Calculated properties

H-terminated Si(001)-2×1 (except at the reaction site), reaction InCl3(g) → InCl2* + Cl* (dissociative adsorption) at the two atoms of one dimer (bare Si and bare Si), 2.36 nm² supercell | rev-vdW-DF2//r2SCAN+rVV10 (remark: not checked against measurements) | final-state energy referenced to the separated reactants: -2.93 eV
elementary step SiI3N(C(CH3)(NCH3))(CH3)* → SiI3* + Me-amd* on the silicon-terminated (111) surface of CoSi2, Me-amd: N,N'-dimethylacetamidinate | optB88-vdW//rev-vdW-DF2 (remark: the same calculation in rev-vdW-DF2 missed its lab check; only an estimate, as no saddle converged) | ETS − E(gas-phase reactant): -0.30 eV